First-principles data

crystal; case; method; remark; partial charge of the reacting S atom at the transition state from Bader analysis [e]; partial charge of the reacting Ru atom at the transition state from Bader analysis [e]; partial charge of the reacting C atom at the transition state from Bader analysis [e]
clean TiN (100) facet; "reaction [C6H13S]* + Ru(tmm)(CO)3 → [C6H13S]Ru(tmm)(CO)2* + CO (Ru(tmm)(CO)3 = tricarbonyl(trimethylenemethane)ruthenium) at a full inhibitor layer of hexanethiol (bound by HexSH → C6H13S* + ½ H2; 5.6 per nm²), less one molecule per cell,, slab cell with a surface area of 1.78 nm²"; r²SCAN+rVV10; "an unconfirmed saddle; other bonds change too"; -0.52; 0.86; 1.05
clean Cu(111) surface; "reaction [CH3S]* + Ru(tmm)(CO)3 → [CH3S]Ru(tmm)(CO)2* + CO (Ru(tmm)(CO)3 = tricarbonyl(trimethylenemethane)ruthenium) at a full inhibitor layer of methanethiol (bound by MeSH → CH3S* + ½ H2; 6.1 per nm²), less one molecule per cell,, slab cell with a surface area of 1.48 nm²"; r²SCAN+rVV10; an unconfirmed saddle; -0.36; 0.85; 0.83
clean Ru(0001) surface; "reaction [CH3S]* + Ru(tmm)(CO)3 → [CH3S]Ru(tmm)(CO)2* + CO (Ru(tmm)(CO)3 = tricarbonyl(trimethylenemethane)ruthenium) at a full inhibitor layer of methanethiol (bound by MeSH → CH3S* + ½ H2; 6.3 per nm²), slab cell with a surface area of 1.57 nm²"; r²SCAN+rVV10; an unconfirmed saddle; -0.33; 0.84; 1.13
NH2/NH-terminated amorphous Si3N4 (4.3 NH2/nm², 4.3 NH/nm²); "reaction [C6H5S]* + Ru(tmm)(CO)3 → [C6H5S]Ru(tmm)(CO)2* + CO (Ru(tmm)(CO)3 = tricarbonyl(trimethylenemethane)ruthenium) at a full inhibitor layer of benzenethiol (bound by PhSH + NH2* → C6H5S* + NH3; 3.4 per nm²), slab cell with a surface area of 1.16 nm²"; r²SCAN+rVV10; "an unconfirmed saddle; one patch of a glass that a learned potential made; the slab has a lower form"; -0.68; 0.85; 1.12